First-principles data

crystal; system; theory; remark; per-cell infrared absorption intensity for light polarized normal to the surface [km/mol]
α-cristobalite SiO2(101) with 4.9 single silanols per nm²; "band of the bend of CH bonded to two C and Hf (mixed with the C-C stretch of CH bonded to two C and Hf; the 4th highest in wavenumber of 6 such; 4 modes per cell) at the reacting site after the step O-H* + HfCp2Cl2 → O-Hf(C5H5)2Cl* + HCl, 1.6 nm² cell"; DFT (PBEsol); "not checked against measurements; the product may have lower forms"; 4.3